Calculated properties

Q: What does DFT-r2SCAN give for La₄Pd₂Sn₅ in C2/m?
A: The CIELAB lightness L* is 77, the CIE a* is -2, the CIELAB yellow-blue coordinate b* is 6 and the colour coordinate C* (CIELAB) is 6.

Task: estimate the DFT-r2SCAN result for Ag6Au5Sn in Immm.
Answer: abs. cross section per particle volume (small sphere in water, 400–700 nm) 27 μm²/μm³ and abs. cross section per particle volume (small sphere in water, 700–1350 nm) 1.9 μm²/μm³

Task: estimate the r2SCAN+U result for BaFeSi4O10 in P4/nmm.
Answer: electron effective mass in the ab plane 0.51 m₀ and electron effective mass along the c axis 0.59 m₀

Q: What does DFT-r2SCAN give for KCrO₃F (potassium fluorochromate) in P1?
A: The formation energy from the elements is -2.19 eV per atom.